Relaxed structures from a DFT study of Ni at the coincidence interface of Mo(110) with TiN(001)

They can include metastable forms and reference structures, such as a clean host or a free molecule. Learned potentials proposed many of the starting structures, and made any amorphous part.

A slab (Mo70N40NiTi40), relaxed in r2SCAN with the first 32 atoms held:
151
Lattice="8.1857 0 0 1.819 10.29 0 0 0 33.25" pbc="T T F"
N 4.089 0.005 12.863
N 6.086 2.062 12.922
N 3.911 8.238 12.922
N 8.182 0.005 13.041
Ti 6.168 0.064 13.035
Ti 4.034 2.011 12.991
Ti 6.02 4.098 13.034
Ti 3.977 6.202 13.034
Ti 5.963 8.289 12.991
Ti 3.829 10.236 13.035
N 2.019 2.01 13.082
Ti 8.172 2.113 13.133
N 4.009 4.092 13.115
N 8.086 4.113 13.121
Ti 1.993 4.152 13.093
Ti 8.005 6.148 13.093
N 1.911 6.187 13.121
N 5.988 6.208 13.115
Ti 1.825 8.187 13.133
N 7.979 8.29 13.082
Mo 4.084 3.924 15.32
Mo 5.913 6.376 15.32
Mo 2.296 1.404 15.428
Mo 7.701 8.896 15.428
Mo 7.676 1.217 15.636
Mo 5.024 1.285 15.592
Mo 6.889 3.854 15.612
Mo 3.108 6.446 15.612
Mo 4.973 9.015 15.592
Mo 2.321 9.083 15.636
Mo 1.295 3.851 15.683
Mo 8.702 6.449 15.683
N 2.042 0.005 6.498
N 6.136 0.005 6.498
N 4.043 2.067 6.505
N 8.138 2.067 6.509
N 1.952 4.123 6.532
N 6.045 4.124 6.524
N 3.952 6.176 6.524
N 8.045 6.177 6.532
N 1.859 8.233 6.509
N 5.954 8.233 6.505
Ti 4.089 0.005 6.669
Ti 8.182 0.005 6.69
Ti 1.997 2.068 6.703
Ti 6.091 2.069 6.685
Ti 3.998 4.125 6.713
Ti 8.091 4.125 6.714
Ti 1.906 6.175 6.714
Ti 5.999 6.175 6.712
Ti 3.906 8.23 6.685
Ti 8 8.232 6.703
Ti 2.038 0.005 8.713
N 4.089 0.005 8.677
Ti 6.14 0.005 8.713
N 8.182 0.005 8.716
N 1.997 2.065 8.735
Ti 4.042 2.066 8.722
N 6.092 2.065 8.701
Ti 8.14 2.064 8.722
Ti 1.952 4.121 8.746
Ti 6.044 4.125 8.739
N 8.092 4.122 8.747
N 1.906 6.178 8.747
Ti 3.953 6.175 8.739
Ti 8.045 6.179 8.746
Ti 1.857 8.236 8.722
N 3.905 8.235 8.701
Ti 5.955 8.234 8.722
N 8.001 8.235 8.735
N 3.998 4.122 8.752
N 6 6.178 8.752
Ti 4.089 0.005 10.83
Ti 6.102 2.06 10.843
Ti 3.895 8.24 10.843
N 2.038 0.005 10.872
N 6.14 0.005 10.872
Ti 8.182 0.005 10.861
Ti 1.989 2.057 10.879
N 4.042 2.064 10.872
N 8.141 2.062 10.904
N 1.951 4.12 10.932
Ti 3.994 4.117 10.908
N 6.047 4.124 10.903
Ti 8.098 4.113 10.885
Ti 1.899 6.186 10.885
N 3.951 6.176 10.903
Ti 6.003 6.183 10.909
N 8.047 6.18 10.932
N 1.856 8.238 10.904
N 5.955 8.236 10.872
Ti 8.008 8.243 10.879
Mo 4.088 0.004 17.674
Mo 3.176 2.603 17.727
Mo 5.881 2.582 17.713
Mo 4.997 5.15 17.715
Mo 4.115 7.717 17.71
Mo 6.82 7.696 17.733
Mo 1.367 0.045 17.778
Mo 0.459 2.551 17.79
Mo 2.298 5.143 17.769
Mo 7.695 5.158 17.767
Mo 9.539 7.747 17.789
Mo 8.63 10.253 17.775
Mo 2.291 1.284 19.97
Mo 4.998 1.293 19.964
Mo 7.713 1.291 19.982
Mo 1.355 3.863 19.976
Mo 4.091 3.866 19.97
Mo 6.813 3.868 19.971
Mo 3.183 6.438 19.981
Mo 5.896 6.44 19.97
Mo 8.643 6.435 19.99
Mo 2.286 9.004 19.983
Mo 5.001 9.008 19.979
Mo 7.707 9.011 19.973
Mo 0.461 2.574 22.198
Mo 3.174 2.576 22.194
Mo 5.904 2.576 22.184
Mo 7.722 5.147 22.207
Mo 2.28 5.161 22.217
Mo 4.998 5.155 22.208
Mo 4.089 7.722 22.218
Mo 6.816 7.717 22.207
Mo 9.537 7.724 22.217
Mo 3.174 10.289 22.207
Mo 5.897 10.279 22.225
Mo 8.637 10.286 22.198
Mo 5.019 1.327 24.386
Mo 7.719 1.288 24.42
Mo 1.367 3.852 24.447
Mo 4.093 3.861 24.44
Mo 6.825 3.868 24.435
Mo 8.63 6.441 24.434
Mo 4.969 8.96 24.449
Mo 7.706 9.021 24.443
Mo 2.292 1.271 24.455
Mo 3.171 6.436 24.471
Mo 5.879 6.449 24.458
Mo 2.283 8.995 24.456
Ni 4.19 0.053 26.302
Mo 5.879 2.571 26.523
Mo 2.232 5.07 26.522
Mo 5.002 5.065 26.535
Mo 1.262 0.118 26.565
Mo 0.47 2.506 26.57
Mo 3.17 2.565 26.553
Mo 7.681 5.164 26.564
Mo 6.952 7.683 26.573
Mo 9.392 7.757 26.589
Mo 8.716 10.262 26.585

A slab (Mo70N40NiTi40), relaxed in r2SCAN with the first 32 atoms held:
151
Lattice="8.1857 0 0 1.819 10.29 0 0 0 33.25" pbc="T T F"
N 4.089 0.005 12.863
N 6.086 2.062 12.922
N 3.911 8.238 12.922
N 8.182 0.005 13.041
Ti 6.168 0.064 13.035
Ti 4.034 2.011 12.991
Ti 6.02 4.098 13.034
Ti 3.977 6.202 13.034
Ti 5.963 8.289 12.991
Ti 3.829 10.236 13.035
N 2.019 2.01 13.082
Ti 8.172 2.113 13.133
N 4.009 4.092 13.115
N 8.086 4.113 13.121
Ti 1.993 4.152 13.093
Ti 8.005 6.148 13.093
N 1.911 6.187 13.121
N 5.988 6.208 13.115
Ti 1.825 8.187 13.133
N 7.979 8.29 13.082
Mo 4.084 3.924 15.32
Mo 5.913 6.376 15.32
Mo 2.296 1.404 15.428
Mo 7.701 8.896 15.428
Mo 7.676 1.217 15.636
Mo 5.024 1.285 15.592
Mo 6.889 3.854 15.612
Mo 3.108 6.446 15.612
Mo 4.973 9.015 15.592
Mo 2.321 9.083 15.636
Mo 1.295 3.851 15.683
Mo 8.702 6.449 15.683
N 2.042 0.005 6.498
N 6.136 0.005 6.498
N 4.043 2.066 6.505
N 8.138 2.067 6.509
N 1.952 4.123 6.532
N 6.045 4.124 6.524
N 3.952 6.176 6.524
N 8.045 6.177 6.532
N 1.859 8.233 6.509
N 5.954 8.233 6.505
Ti 4.089 0.005 6.669
Ti 8.182 0.005 6.69
Ti 1.997 2.067 6.703
Ti 6.091 2.069 6.686
Ti 3.998 4.124 6.713
Ti 8.091 4.125 6.714
Ti 1.906 6.175 6.714
Ti 5.999 6.175 6.712
Ti 3.906 8.23 6.685
Ti 8 8.232 6.703
Ti 2.038 0.004 8.713
N 4.089 0.005 8.677
Ti 6.14 0.005 8.713
N 8.182 0.005 8.716
N 1.997 2.064 8.735
Ti 4.042 2.066 8.722
N 6.092 2.065 8.701
Ti 8.14 2.064 8.722
Ti 1.952 4.121 8.746
Ti 6.044 4.125 8.739
N 8.091 4.122 8.747
N 1.906 6.178 8.747
Ti 3.953 6.175 8.739
Ti 8.045 6.179 8.746
Ti 1.857 8.236 8.722
N 3.905 8.235 8.701
Ti 5.955 8.234 8.723
N 8.001 8.235 8.735
N 3.998 4.122 8.752
N 5.999 6.178 8.752
Ti 4.089 0.005 10.831
Ti 6.102 2.06 10.843
Ti 3.895 8.24 10.843
N 2.038 0.005 10.872
N 6.14 0.005 10.872
Ti 8.182 0.005 10.861
Ti 1.989 2.057 10.879
N 4.042 2.064 10.872
N 8.141 2.062 10.904
N 1.95 4.12 10.932
Ti 3.994 4.117 10.908
N 6.046 4.124 10.903
Ti 8.098 4.113 10.885
Ti 1.899 6.186 10.885
N 3.951 6.175 10.903
Ti 6.003 6.183 10.909
N 8.047 6.18 10.932
N 1.856 8.238 10.904
N 5.956 8.236 10.872
Ti 8.008 8.243 10.879
Mo 4.09 0.005 17.674
Mo 3.177 2.601 17.729
Mo 5.882 2.581 17.712
Mo 4.998 5.149 17.713
Mo 4.117 7.718 17.711
Mo 6.82 7.695 17.731
Mo 1.367 0.044 17.78
Mo 0.459 2.551 17.787
Mo 2.299 5.142 17.77
Mo 7.695 5.157 17.771
Mo 9.539 7.747 17.786
Mo 8.631 10.253 17.777
Mo 2.289 1.286 19.968
Mo 4.996 1.289 19.975
Mo 7.71 1.292 19.986
Mo 1.359 3.857 19.98
Mo 4.102 3.857 19.97
Mo 6.818 3.862 19.967
Mo 3.181 6.434 19.971
Mo 5.895 6.442 19.972
Mo 8.638 6.436 19.985
Mo 2.287 9.005 19.986
Mo 5.002 9.005 19.979
Mo 7.708 9.012 19.97
Mo 1.359 0.005 22.208
Mo 4.092 0.004 22.216
Mo 6.823 0 22.214
Mo 3.18 2.571 22.208
Mo 5.899 2.564 22.215
Mo 8.64 2.579 22.208
Mo 2.276 5.149 22.187
Mo 5.004 5.149 22.194
Mo 7.716 5.151 22.197
Mo 4.103 7.738 22.227
Mo 6.821 7.725 22.207
Mo 9.542 7.728 22.202
Mo 7.733 1.285 24.432
Mo 1.351 3.857 24.436
Mo 4.085 3.865 24.44
Mo 6.808 3.872 24.447
Mo 3.158 6.396 24.387
Mo 8.644 6.439 24.422
Mo 2.291 8.995 24.444
Mo 5.028 9.054 24.45
Mo 2.3 1.276 24.457
Mo 5.005 1.287 24.47
Mo 5.888 6.455 24.456
Mo 7.715 9.022 24.455
Ni 3.989 7.673 26.302
Mo 3.174 2.659 26.533
Mo 5.945 2.657 26.522
Mo 2.297 5.155 26.523
Mo 1.225 0.039 26.569
Mo 0.496 2.561 26.563
Mo 5.006 5.158 26.556
Mo 7.705 5.219 26.571
Mo 6.913 7.605 26.568
Mo 9.463 7.753 26.588
Mo 8.786 10.257 26.585

A slab (Mo70N40NiTi40), relaxed in r2SCAN with the first 32 atoms held:
151
Lattice="8.1857 0 0 1.819 10.29 0 0 0 33.25" pbc="T T F"
N 4.089 0.005 12.863
N 6.086 2.062 12.922
N 3.911 8.238 12.922
N 8.182 0.005 13.041
Ti 6.168 0.064 13.035
Ti 4.034 2.011 12.991
Ti 6.02 4.098 13.034
Ti 3.977 6.202 13.034
Ti 5.963 8.289 12.991
Ti 3.829 10.236 13.035
N 2.019 2.01 13.082
Ti 8.172 2.113 13.133
N 4.009 4.092 13.115
N 8.086 4.113 13.121
Ti 1.993 4.152 13.093
Ti 8.005 6.148 13.093
N 1.911 6.187 13.121
N 5.988 6.208 13.115
Ti 1.825 8.187 13.133
N 7.979 8.29 13.082
Mo 4.084 3.924 15.32
Mo 5.913 6.376 15.32
Mo 2.296 1.404 15.428
Mo 7.701 8.896 15.428
Mo 7.676 1.217 15.636
Mo 5.024 1.285 15.592
Mo 6.889 3.854 15.612
Mo 3.108 6.446 15.612
Mo 4.973 9.015 15.592
Mo 2.321 9.083 15.636
Mo 1.295 3.851 15.683
Mo 8.702 6.449 15.683
N 2.042 0.005 6.499
N 6.136 0.005 6.499
N 4.043 2.067 6.505
N 8.138 2.067 6.509
N 1.952 4.123 6.532
N 6.045 4.124 6.524
N 3.952 6.176 6.524
N 8.045 6.177 6.532
N 1.859 8.233 6.509
N 5.954 8.233 6.505
Ti 4.089 0.005 6.67
Ti 8.182 0.005 6.69
Ti 1.997 2.068 6.703
Ti 6.091 2.069 6.686
Ti 3.998 4.125 6.713
Ti 8.091 4.125 6.714
Ti 1.906 6.175 6.714
Ti 5.999 6.176 6.713
Ti 3.906 8.23 6.686
Ti 8 8.232 6.703
Ti 2.038 0.005 8.714
N 4.089 0.005 8.677
Ti 6.14 0.005 8.714
N 8.182 0.005 8.716
N 1.997 2.065 8.736
Ti 4.042 2.066 8.722
N 6.092 2.065 8.701
Ti 8.14 2.064 8.722
Ti 1.952 4.121 8.746
Ti 6.044 4.125 8.739
N 8.092 4.122 8.747
N 1.906 6.178 8.747
Ti 3.953 6.175 8.739
Ti 8.045 6.179 8.747
Ti 1.857 8.236 8.722
N 3.905 8.235 8.701
Ti 5.955 8.234 8.722
N 8.001 8.235 8.735
N 3.998 4.122 8.752
N 6 6.178 8.752
Ti 4.089 0.005 10.83
Ti 6.102 2.06 10.843
Ti 3.895 8.24 10.843
N 2.038 0.005 10.872
N 6.14 0.005 10.872
Ti 8.182 0.005 10.861
Ti 1.989 2.057 10.879
N 4.042 2.064 10.872
N 8.141 2.062 10.905
N 1.95 4.12 10.932
Ti 3.994 4.117 10.909
N 6.047 4.125 10.903
Ti 8.098 4.114 10.885
Ti 1.9 6.187 10.885
N 3.951 6.176 10.903
Ti 6.003 6.183 10.909
N 8.047 6.18 10.932
N 1.856 8.238 10.905
N 5.955 8.236 10.872
Ti 8.008 8.243 10.879
Mo 4.089 0.005 17.675
Mo 3.175 2.599 17.728
Mo 5.88 2.581 17.711
Mo 4.999 5.15 17.714
Mo 4.118 7.719 17.711
Mo 6.822 7.7 17.728
Mo 1.367 0.044 17.776
Mo 0.459 2.551 17.791
Mo 2.303 5.143 17.766
Mo 7.695 5.157 17.766
Mo 9.539 7.749 17.791
Mo 8.63 10.255 17.776
Mo 2.297 1.281 19.977
Mo 4.996 1.293 19.974
Mo 7.71 1.288 19.983
Mo 1.357 3.858 19.978
Mo 4.097 3.864 19.97
Mo 6.816 3.863 19.977
Mo 3.182 6.436 19.977
Mo 5.901 6.436 19.971
Mo 8.641 6.441 19.978
Mo 2.287 9.012 19.983
Mo 5.002 9.006 19.974
Mo 7.701 9.019 19.977
Mo 1.358 0.007 22.207
Mo 6.821 0.002 22.207
Mo 0.47 2.577 22.202
Mo 3.181 2.588 22.21
Mo 5.898 2.568 22.194
Mo 4.999 5.149 22.198
Mo 7.724 5.139 22.198
Mo 2.275 5.16 22.198
Mo 4.101 7.731 22.194
Mo 6.817 7.712 22.21
Mo 9.528 7.722 22.201
Mo 4.09 0.005 22.256
Mo 2.29 1.273 24.442
Mo 7.708 1.304 24.431
Mo 5.035 1.372 24.446
Mo 1.359 3.85 24.436
Mo 4.119 3.857 24.449
Mo 6.843 3.871 24.393
Mo 3.156 6.427 24.391
Mo 5.881 6.441 24.449
Mo 8.641 6.447 24.436
Mo 4.964 8.926 24.445
Mo 2.292 8.994 24.431
Mo 7.71 9.025 24.442
Ni 4.088 0.004 26.252
Mo 3.092 2.525 26.548
Mo 0.489 2.564 26.543
Mo 9.514 7.733 26.543
Mo 6.911 7.774 26.547
Mo 1.231 0.125 26.582
Mo 2.332 5.092 26.553
Mo 7.672 5.205 26.553
Mo 8.774 10.17 26.582
Mo 5.415 4.031 26.776
Mo 4.583 6.271 26.774

A slab (Mo70N40NiTi40, net moment 0.8 μB), relaxed in r2SCAN with the first 32 atoms held:
151
Lattice="8.1857 0 0 1.819 10.29 0 0 0 33.25" pbc="T T F"
N 4.089 0.005 12.863
N 6.086 2.062 12.922
N 3.911 8.238 12.922
N 8.182 0.005 13.041
Ti 6.168 0.064 13.035
Ti 4.034 2.011 12.991
Ti 6.02 4.098 13.034
Ti 3.977 6.202 13.034
Ti 5.963 8.289 12.991
Ti 3.829 10.236 13.035
N 2.019 2.01 13.082
Ti 8.172 2.113 13.133
N 4.009 4.092 13.115
N 8.086 4.113 13.121
Ti 1.993 4.152 13.093
Ti 8.005 6.148 13.093
N 1.911 6.187 13.121
N 5.988 6.208 13.115
Ti 1.825 8.187 13.133
N 7.979 8.29 13.082
Mo 4.084 3.924 15.32
Mo 5.913 6.376 15.32
Mo 2.296 1.404 15.428
Mo 7.701 8.896 15.428
Mo 7.676 1.217 15.636
Mo 5.024 1.285 15.592
Mo 6.889 3.854 15.612
Mo 3.108 6.446 15.612
Mo 4.973 9.015 15.592
Mo 2.321 9.083 15.636
Mo 1.295 3.851 15.683
Mo 8.702 6.449 15.683
Ni 4.116 9.998 4.812
N 6.132 0.004 6.49
N 4.044 2.075 6.525
N 8.134 2.074 6.521
N 1.952 4.131 6.532
N 6.045 4.122 6.532
N 3.955 6.174 6.525
N 8.047 6.177 6.541
N 1.855 8.23 6.532
N 2.019 0.033 6.598
Ti 4.117 0.003 6.584
Ti 3.91 8.203 6.594
N 5.971 8.214 6.557
Ti 8.154 0.011 6.672
Ti 1.993 2.095 6.686
Ti 6.089 2.076 6.683
Ti 4.002 4.128 6.718
Ti 8.088 4.127 6.715
Ti 1.903 6.173 6.712
Ti 6.005 6.173 6.716
Ti 8.003 8.226 6.708
N 4.09 0.005 8.656
Ti 6.137 0.004 8.719
N 8.183 0.005 8.707
N 1.996 2.064 8.728
Ti 4.038 2.055 8.719
N 6.091 2.064 8.699
Ti 8.143 2.061 8.724
Ti 1.955 4.12 8.746
Ti 6.042 4.124 8.744
N 8.091 4.122 8.747
N 1.906 6.179 8.745
Ti 3.953 6.182 8.745
Ti 1.871 8.24 8.719
N 3.907 8.236 8.678
Ti 5.944 8.243 8.721
N 8.002 8.235 8.736
Ti 3.865 10.288 8.7
N 3.999 4.12 8.754
N 6 6.18 8.753
Ti 8.046 6.18 8.754
Ti 4.093 0.004 10.837
Ti 6.101 2.059 10.841
N 2.039 0.004 10.862
N 6.139 0.006 10.872
Ti 8.18 0.004 10.862
Ti 1.99 2.055 10.884
N 4.042 2.064 10.873
N 8.141 2.062 10.906
N 1.951 4.12 10.931
Ti 3.995 4.118 10.902
N 6.047 4.124 10.904
Ti 8.098 4.112 10.883
Ti 1.899 6.188 10.882
N 3.951 6.178 10.904
Ti 6.004 6.184 10.906
N 8.047 6.18 10.934
N 1.857 8.237 10.908
Ti 3.895 8.241 10.854
N 5.956 8.236 10.875
Ti 8.009 8.245 10.876
Mo 4.088 0.005 17.676
Mo 3.176 2.6 17.727
Mo 5.879 2.58 17.711
Mo 4.998 5.15 17.71
Mo 4.117 7.721 17.712
Mo 6.82 7.701 17.727
Mo 1.367 0.045 17.778
Mo 0.459 2.551 17.789
Mo 2.303 5.144 17.767
Mo 7.693 5.157 17.767
Mo 9.537 7.749 17.789
Mo 8.63 10.256 17.778
Mo 2.293 1.282 19.977
Mo 4.993 1.295 19.978
Mo 7.706 1.29 19.986
Mo 1.356 3.857 19.975
Mo 4.101 3.86 19.971
Mo 6.816 3.866 19.973
Mo 3.179 6.436 19.973
Mo 5.895 6.441 19.971
Mo 8.639 6.444 19.975
Mo 2.289 9.011 19.986
Mo 5.002 9.007 19.978
Mo 7.702 9.02 19.976
Mo 1.354 0.011 22.209
Mo 4.088 0.007 22.25
Mo 6.822 0.001 22.209
Mo 0.46 2.578 22.199
Mo 3.173 2.585 22.209
Mo 5.882 2.557 22.211
Mo 7.718 5.14 22.184
Mo 2.276 5.162 22.183
Mo 4.997 5.151 22.195
Mo 4.112 7.745 22.21
Mo 6.821 7.717 22.209
Mo 9.534 7.724 22.198
Mo 2.28 1.273 24.448
Mo 7.69 1.315 24.428
Mo 1.337 3.869 24.418
Mo 4.102 3.857 24.435
Mo 6.823 3.877 24.383
Mo 3.17 6.426 24.383
Mo 5.889 6.445 24.436
Mo 8.656 6.436 24.418
Mo 2.303 8.988 24.428
Mo 7.713 9.03 24.447
Mo 4.989 1.314 24.472
Mo 5.004 8.989 24.473
Mo 3.039 2.583 26.509
Mo 8.607 2.617 26.515
Mo 1.384 7.69 26.516
Mo 6.951 7.727 26.509
Mo 1.162 0.11 26.578
Mo 2.328 5.094 26.558
Mo 7.662 5.216 26.559
Mo 8.828 10.194 26.577
Mo 5.405 4.021 26.747
Mo 4.586 6.291 26.748

A slab (Mo70N40NiTi40, net moment 0.9 μB), relaxed in r2SCAN with the first 32 atoms held:
151
Lattice="8.1857 0 0 1.819 10.29 0 0 0 33.25" pbc="T T F"
N 4.089 0.005 12.863
N 6.086 2.062 12.922
N 3.911 8.238 12.922
N 8.182 0.005 13.041
Ti 6.168 0.064 13.035
Ti 4.034 2.011 12.991
Ti 6.02 4.098 13.034
Ti 3.977 6.202 13.034
Ti 5.963 8.289 12.991
Ti 3.829 10.236 13.035
N 2.019 2.01 13.082
Ti 8.172 2.113 13.133
N 4.009 4.092 13.115
N 8.086 4.113 13.121
Ti 1.993 4.152 13.093
Ti 8.005 6.148 13.093
N 1.911 6.187 13.121
N 5.988 6.208 13.115
Ti 1.825 8.187 13.133
N 7.979 8.29 13.082
Mo 4.084 3.924 15.32
Mo 5.913 6.376 15.32
Mo 2.296 1.404 15.428
Mo 7.701 8.896 15.428
Mo 7.676 1.217 15.636
Mo 5.024 1.285 15.592
Mo 6.889 3.854 15.612
Mo 3.108 6.446 15.612
Mo 4.973 9.015 15.592
Mo 2.321 9.083 15.636
Mo 1.295 3.851 15.683
Mo 8.702 6.449 15.683
Ni 2.229 3.888 4.838
N 2.045 0.004 6.5
N 6.137 0.004 6.508
N 8.135 2.063 6.529
N 6.039 4.123 6.514
N 3.953 6.184 6.548
N 8.041 6.183 6.545
N 1.859 8.241 6.509
N 5.954 8.231 6.514
Ti 2.001 2.044 6.606
N 4.059 2.047 6.558
N 1.928 4.143 6.644
Ti 4.024 4.122 6.606
Ti 4.095 0.003 6.675
Ti 8.178 0.003 6.689
Ti 6.094 2.063 6.691
Ti 8.064 4.129 6.697
Ti 1.901 6.2 6.688
Ti 5.997 6.181 6.709
Ti 3.91 8.233 6.691
Ti 7.996 8.233 6.703
Ti 2.038 0.011 8.719
N 4.09 0.006 8.68
Ti 6.141 0.006 8.72
N 8.182 0.006 8.715
N 1.998 2.065 8.71
Ti 4.032 2.074 8.723
N 6.092 2.064 8.703
Ti 8.151 2.067 8.721
Ti 1.958 4.115 8.738
N 3.998 4.122 8.724
Ti 6.041 4.123 8.745
N 8.092 4.122 8.739
N 1.905 6.177 8.738
Ti 3.949 6.167 8.736
N 5.998 6.177 8.749
Ti 8.048 6.176 8.746
Ti 1.86 8.235 8.722
N 3.906 8.234 8.704
Ti 5.953 8.234 8.728
N 8 8.235 8.735
Ti 4.089 0.007 10.829
Ti 6.101 2.061 10.84
Ti 3.895 8.241 10.841
N 2.038 0.007 10.873
N 6.14 0.005 10.874
Ti 8.182 0.007 10.858
Ti 1.989 2.06 10.901
N 4.04 2.065 10.874
N 8.141 2.062 10.906
N 1.951 4.119 10.924
Ti 3.995 4.116 10.929
N 6.045 4.125 10.903
Ti 8.095 4.112 10.88
Ti 1.901 6.185 10.89
N 3.95 6.175 10.904
Ti 6.001 6.182 10.904
N 8.047 6.179 10.933
N 1.856 8.237 10.904
N 5.956 8.236 10.874
Ti 8.008 8.242 10.878
Mo 4.089 0.005 17.676
Mo 3.176 2.599 17.727
Mo 5.878 2.579 17.711
Mo 4.998 5.15 17.71
Mo 4.117 7.721 17.711
Mo 6.82 7.7 17.726
Mo 1.366 0.045 17.778
Mo 0.459 2.551 17.789
Mo 2.303 5.143 17.767
Mo 7.693 5.157 17.767
Mo 9.537 7.749 17.789
Mo 8.63 10.255 17.778
Mo 2.293 1.281 19.977
Mo 4.993 1.294 19.978
Mo 7.706 1.29 19.986
Mo 1.356 3.857 19.975
Mo 4.101 3.86 19.971
Mo 6.816 3.865 19.973
Mo 3.179 6.435 19.973
Mo 5.895 6.441 19.971
Mo 8.639 6.444 19.975
Mo 2.289 9.011 19.986
Mo 5.002 9.006 19.978
Mo 7.702 9.019 19.977
Mo 1.354 0.011 22.209
Mo 4.088 0.005 22.25
Mo 6.822 0 22.209
Mo 0.461 2.578 22.198
Mo 3.174 2.585 22.21
Mo 5.882 2.557 22.21
Mo 7.718 5.139 22.184
Mo 2.277 5.162 22.183
Mo 4.997 5.15 22.195
Mo 4.112 7.744 22.21
Mo 6.821 7.716 22.21
Mo 9.534 7.723 22.199
Mo 2.281 1.272 24.448
Mo 7.691 1.314 24.428
Mo 1.338 3.867 24.418
Mo 4.104 3.856 24.437
Mo 6.823 3.876 24.383
Mo 3.171 6.425 24.383
Mo 5.89 6.445 24.436
Mo 8.656 6.434 24.418
Mo 2.304 8.987 24.428
Mo 7.713 9.029 24.448
Mo 4.99 1.314 24.472
Mo 5.004 8.988 24.473
Mo 3.042 2.577 26.51
Mo 8.608 2.615 26.515
Mo 1.387 7.685 26.515
Mo 6.952 7.724 26.508
Mo 1.164 0.108 26.578
Mo 2.331 5.089 26.559
Mo 7.663 5.211 26.559
Mo 8.831 10.192 26.577
Mo 5.406 4.017 26.749
Mo 4.587 6.286 26.749

A slab (Mo70N40NiTi40, net moment 0.8 μB), relaxed in r2SCAN with the first 32 atoms held:
151
Lattice="8.1857 0 0 1.819 10.29 0 0 0 33.25" pbc="T T F"
N 4.089 0.005 12.863
N 6.086 2.062 12.922
N 3.911 8.238 12.922
N 8.182 0.005 13.041
Ti 6.168 0.064 13.035
Ti 4.034 2.011 12.991
Ti 6.02 4.098 13.034
Ti 3.977 6.202 13.034
Ti 5.963 8.289 12.991
Ti 3.829 10.236 13.035
N 2.019 2.01 13.082
Ti 8.172 2.113 13.133
N 4.009 4.092 13.115
N 8.086 4.113 13.121
Ti 1.993 4.152 13.093
Ti 8.005 6.148 13.093
N 1.911 6.187 13.121
N 5.988 6.208 13.115
Ti 1.825 8.187 13.133
N 7.979 8.29 13.082
Mo 4.084 3.924 15.32
Mo 5.913 6.376 15.32
Mo 2.296 1.404 15.428
Mo 7.701 8.896 15.428
Mo 7.676 1.217 15.636
Mo 5.024 1.285 15.592
Mo 6.889 3.854 15.612
Mo 3.108 6.446 15.612
Mo 4.973 9.015 15.592
Mo 2.321 9.083 15.636
Mo 1.295 3.851 15.683
Mo 8.702 6.449 15.683
Ni 3.942 1.823 4.826
N 8.139 2.066 6.498
N 6.046 4.13 6.54
N 3.951 6.183 6.524
N 8.045 6.176 6.54
N 1.858 8.234 6.519
N 5.954 8.232 6.508
N 3.852 10.285 6.538
N 7.964 10.284 6.529
Ti 1.97 2.072 6.635
N 4.051 2.088 6.629
Ti 6.117 2.07 6.649
N 1.948 4.133 6.552
Ti 5.911 10.269 6.581
Ti 8.182 0 6.693
Ti 8.091 4.13 6.712
Ti 3.998 4.151 6.686
Ti 1.903 6.176 6.716
Ti 6.002 6.178 6.715
Ti 3.9 8.229 6.688
Ti 8.004 8.233 6.703
Ti 2.05 0.011 8.711
N 4.089 0.004 8.656
Ti 6.128 0.01 8.712
N 8.182 0.005 8.716
N 1.997 2.065 8.713
Ti 4.041 2.058 8.715
N 6.092 2.065 8.689
Ti 8.14 2.062 8.727
Ti 1.956 4.114 8.745
N 3.998 4.12 8.741
Ti 6.041 4.12 8.737
N 8.092 4.122 8.744
N 1.906 6.177 8.748
Ti 3.955 6.175 8.74
Ti 1.858 8.237 8.729
N 3.905 8.237 8.702
Ti 5.954 8.24 8.728
N 8 8.236 8.734
N 6 6.178 8.752
Ti 8.043 6.18 8.751
Ti 4.088 0.005 10.839
Ti 6.106 2.058 10.845
Ti 3.894 8.242 10.842
N 2.038 0.005 10.875
N 6.14 0.005 10.874
Ti 8.183 0.006 10.859
Ti 1.986 2.056 10.893
N 4.041 2.063 10.864
N 8.141 2.062 10.904
N 1.951 4.12 10.934
Ti 3.994 4.114 10.916
N 6.046 4.125 10.904
Ti 8.097 4.112 10.881
Ti 1.9 6.185 10.882
N 3.951 6.174 10.903
Ti 6.003 6.184 10.902
N 8.047 6.18 10.932
N 1.856 8.238 10.907
N 5.955 8.238 10.873
Ti 8.008 8.245 10.877
Mo 4.09 0.004 17.676
Mo 3.177 2.599 17.727
Mo 5.879 2.579 17.711
Mo 4.999 5.149 17.71
Mo 4.118 7.72 17.712
Mo 6.821 7.7 17.727
Mo 1.367 0.044 17.778
Mo 0.46 2.55 17.788
Mo 2.304 5.143 17.767
Mo 7.694 5.156 17.767
Mo 9.538 7.748 17.789
Mo 8.631 10.255 17.778
Mo 2.295 1.28 19.977
Mo 4.995 1.293 19.978
Mo 7.708 1.289 19.986
Mo 1.358 3.856 19.975
Mo 4.102 3.858 19.971
Mo 6.818 3.864 19.973
Mo 3.181 6.434 19.973
Mo 5.896 6.439 19.971
Mo 8.641 6.442 19.975
Mo 2.291 9.009 19.986
Mo 5.004 9.005 19.978
Mo 7.704 9.018 19.977
Mo 1.356 0.009 22.209
Mo 4.09 0.004 22.25
Mo 0.463 2.576 22.199
Mo 3.176 2.583 22.209
Mo 5.885 2.555 22.21
Mo 5 5.149 22.194
Mo 7.72 5.137 22.184
Mo 2.279 5.16 22.183
Mo 4.115 7.743 22.21
Mo 6.823 7.714 22.21
Mo 9.537 7.721 22.199
Mo 8.643 10.289 22.209
Mo 2.284 1.27 24.448
Mo 7.693 1.312 24.428
Mo 1.34 3.865 24.418
Mo 4.106 3.854 24.436
Mo 6.826 3.874 24.383
Mo 3.174 6.423 24.383
Mo 5.893 6.443 24.437
Mo 8.659 6.433 24.418
Mo 2.306 8.985 24.428
Mo 7.716 9.027 24.447
Mo 4.992 1.312 24.472
Mo 5.007 8.986 24.473
Mo 3.043 2.579 26.509
Mo 8.611 2.614 26.515
Mo 1.389 7.685 26.515
Mo 6.954 7.723 26.508
Mo 1.166 0.107 26.577
Mo 2.333 5.091 26.559
Mo 7.666 5.211 26.56
Mo 8.833 10.191 26.577
Mo 5.409 4.016 26.749
Mo 4.59 6.285 26.749
